According to HSE06, AcNaPo2 [I41/amd, #141] has a formation energy of -1.4 eV per atom.